Computed values

compound	symmetry	method	result	lab value
hexagonal V4PdP5	#194	DFT-r2SCAN	formation enthalpy -0.8 eV/atom	-
cubic FeHfF6	#225	DFT-PBEsol	formation enthalpy -3.0 eV/atom	-
trigonal Fe2Os	#164	DFT-r2SCAN	largest atomic magnetic moment 2.92 Bohr magnetons; spontaneous magnetization 0.00 T; magnitude of the spin polarization at the Fermi level 0.0 %; ferromagnetic stabilization energy relative to the lowest competing magnetic order -41 meV per magnetic atom	-
monoclinic Li2MgSiO4	#7	DFT-PBE	crystallographic density Dx 2.55 g/cm3; energy relative to competing phases -32 meV atom⁻¹; cohesive energy 5.32 eV/atom	-
monoclinic PdPoF4	#5	r²SCAN+rVV10	average volume per atom 14 Å^3/atom	-
ReO3-type CaZrF6	-	r²SCAN0	net magnetization 0.0 μB per atom	-
tetragonal TaI4Br	#85	r²SCAN+D4	formation enthalpy -0.6 eV/atom	-
tetragonal Mn4NiRh2Pd	#123	DFT-r2SCAN	energy relative to competing phases 19 meV atom⁻¹; DOS(EF) 0.36 per eV per atom	-
RaLu2O4	Cmcm	DFT-HSE06	net magnetization 0.0 μB per atom	-
tetragonal Ta5Pd4Si4	#87	DFT-PBE	formation enthalpy -0.6 eV/atom	-
cubic VO2	#227	r²SCAN+U	calculated energy band gap 0.0 eV	VO2 (phase not stated): band gap 0.67 eV (semiconducting state, below transition)
CsK2P	P63mc	r²SCAN+rVV10	formation enthalpy -0.3 eV/atom	-
tetragonal Cs2MgHgF6	#123	r²SCAN+rVV10	crystallographic density Dx 6.08 g/cm3; energy relative to competing phases 20 meV atom⁻¹; cohesive energy 3.82 eV/atom	-
orthorhombic Ca2SiB7	#65	DFT-r2SCAN	shear elastic modulus 97 GPa; Young's modulus 234 GPa	-
triclinic CsFe2O4	#2	r²SCAN+U	crystallographic density Dx 4.73 g/cm3; energy relative to competing phases 59 meV atom⁻¹	-
orthorhombic CaTaO3	#62	DFT-r2SCAN	εp of occupied O states -6.96 eV	-